{"compound": "bare monoclinic ZrO2(-111)", "system": "Cl atom (in Cl3Ge; bonded to Ge) of reacted GeCl4 (split into Cl3Ge (on O and Zr) and Cl (on Zr)), coverage 0.75 per nm²", "method": "r2SCAN on r2SCAN+rVV10 geometries", "remark": "other products may be lower", "ground-state Bader charge of Cl [e]": -0.47, "Cl Bader charge (core-hole state, incl. hole charge) [e]": 0.17, "screening electrons gained by the adsorbate with the core hole (Bader count, which overstates charge transfer)": 0.23}
{"compound": "amorphous GaZnO_x (Ga/Zn = 2/1)", "system": "Ga atom (neighbours O at 1.85, 1.88, 1.89, 1.97 and 2.04 Å; nearest metal Zn at 2.85 Å; 3.62 Å from the defect) at an O vacancy (charge +1; the missing O was bonded to 2 Ga and 1 Zn; nearest metals Ga at 1.6 Å, Zn at 1.8 Å, Ga at 3.1 Å, Zn at 3.3 Å and Ga at 3.5 Å)", "method": "r2SCAN meta-GGA", "remark": "a learned potential made the glass; this form is never the stable one in HSE06", "s-orbital spin population in the atom's PAW sphere [electrons]": 0.002, "on-site p spin magnetisation within the PAW radius [electrons]": 0.001, "local d spin magnetization in the PAW sphere [electrons]": 0.001}
{"compound": "wurtzite ZnO", "space_group": "P63mc", "system": "Ag on Zn's site next to interstitial Li, charge +1, Cs symmetry, local vibrational mode: the 2nd highest of 5", "method": "RPBE at r2SCAN's lattice", "remark": "its lab check passed, but had no case like this; may lie within the host's longitudinal optical band", "mode frequency (harmonic) [cm^-1]": 593}
{"compound": "gaseous GaCl2(iPr-amd)⁻", "system": "doublet, anion of: dichloro(N,N'-diisopropylacetamidinato)gallium", "method": "ωB97X-D3(BJ)", "minimum center–ligand bond length r(Ga–Cl) [angstrom]": 2.287, "largest Ga–Cl separation between centre and ligand [angstrom]": 2.356, "minimum center–ligand bond length r(Ga–N) [angstrom]": 2.010, "largest Ga–N separation between centre and ligand [angstrom]": 2.383, "bond angle ∠(Cl–Ga–Cl) [°]": 104, "smallest chlorine–gallium–nitrogen angle [°]": 93}